vdW-DF predicts that Ba2SrHfTi2O9 (No. 65) has a calculated smallest direct gap of 2.176 eV.